Computed values

ordered Ba₀.₅Sr₀.₅AuP [P3̄m1, no. 164] | DFT-r2SCAN (remark: without LO-TO splitting) | highest Γ-point phonon frequency: 193 1/cm